Mn6ZnSnN2 (P4/mmm), +3% uniaxial strain along [100], other dimensions held / PBEsol / magnetic moment per atom 0.64 Bohr magnetons per atom
RhMnNi2Se8 (C2/m) / HSE06 (remark: not the ground state) / calculated bandgap 0.00 eV
SrYF$_{5}$ (Immm) / PBEsol (remark: doubtful) / harmonic mean of the directional hole effective masses 6.455 m_0
Hf5N4 (R-3m) / r2SCAN / mean density of states in a window of roughly ±0.2 eV centred on E$_{F}$ 0.435 states/eV per atom
SrCaS$_{2}$O$_{8}$ (R$\bar{3}$) / PBEsol / stiffness matrix element C13 40.72 GPa / stiffness matrix element C33 68.44 GPa / stiffness matrix element C44 38.53 GPa / Poisson's ratio (Voigt–Reuss–Hill average) 0.298 / v$_{L}$ (polycrystal) 5.157 km/s / transverse acoustic velocity v$_{T}$ in polycrystalline form 2.769 km/s
PtNi$_{6}$Au (P4/mmm), ε$_{biax}$ = -2.25% in the (001) plane / PBEsol (remark: doubtful) / strain energy 11.13 meV per atom
BaCa$_{6}$ (R$\bar{3}$) / PBEsol / mean density of states in a window of roughly ±0.2 eV centred on E$_{F}$ 1.416 states/eV per atom
Ag2ZnO4 (Fd-3m) / PBEsol / ΔH$_{f}$ -0.26 eV atom⁻¹
Sr3AsClBr2 (P4/mmm), +1% biaxial strain in the (001) plane, other dimensions held / HSE06 / calculated bandgap 2.36 eV
V2GaGe (P63/mmc) / LDA (remark: doubtful) / mean density of states in a window of roughly ±0.2 eV centred on E$_{F}$ 0.896 states/eV per atom
CH$_{3}$Cl (P2$_{1}$/c), P = 2 GPa / r2SCAN+D3(BJ) / calculated min. direct gap 5.789 eV
FeCo$_{2}$Rh (I4/mmm) / PBEsol / mass density 9.985 g/cc / mean distance to the closest neighbouring atom 2.523 Å / a 3.568 Å / c-axis length 7.228 Å / shortest interatomic distance involving Rh 2.523 Å
Ti2Se3 (R-3m) / r2SCAN+rVV10+SOC / mean density of states in a window of roughly ±0.2 eV centred on E$_{F}$ 0.816 states/eV per atom
perovskite-type SmRh$_{3}$B / PBEsol+DMFT / maximum PM-phase persistent d-shell moment 0.106 μ_B / instantaneous d-shell moment (maximum over sites) 1.223 μ_B / quasiparticle mass renormalization 1.186
Ta$_{4}$RuAu (P4/mmm) / rMS-RPBEl / volume per atom 17.1 Å³/atom
Rh4Co5 (I4/mmm) / PBEsol / mean density of states in a window of roughly ±0.2 eV centred on E$_{F}$ 1.436 states/eV per atom / spin polarization ratio near the Fermi energy -14.08 % / maximum local spin moment 1.570 μ_B
MnFePtNi (Pmmm) / vdW-DF2 / magnetic moment per atom 1.55 Bohr magnetons per atom
FeZn$_{2}$InN (P4/mmm) / HSE06 (remark: not the ground state; doubtful) / volume per atom 15.5 Å³/atom
Mg8Si3GeO16 (Pm) / HSE06 / calculated min. direct gap 6.275 eV / median photon energy of the optical transitions 14.35 eV
VZrCN (P4mm), constrained to the TiZrCN lattice / OFR2 / mean density of states in a window of roughly ±0.2 eV centred on E$_{F}$ 0.546 states/eV per atom
BaPb2P2O8 (R3m) / SevenNet-l3i5+D3(BJ) (machine-learned potential) (remark: without LO-TO splitting) / highest optical phonon frequency at Γ 1039 1/cm
Cu2CdGeTe4 (I-42m), +2% uniaxial strain along [001] / r2SCAN / a 6.139 Å / c-axis length 12.23 Å / mass density 5.925 g/cc / mean distance to the closest neighbouring atom 2.618 Å / smallest first-neighbour distance of cadmium 2.841 Å / maximum first-shell bond length around cadmium 2.841 Å; vs measured: unstrained Cu2CdGeTe4 (tetragonal, I-42m): a = 6.14 Å (XRD), density 6.05 g/cm³
K$_{3}$VTe$_{4}$ (I$\bar{4}$3m) / r2SCAN+D3(BJ)-ATM / calculated min. direct gap 0.737 eV
Ag2CoSnS4 (I-4), +1% biaxial strain in the (001) plane, other dimensions held / HSEsol / maximum local spin moment 2.523 μ_B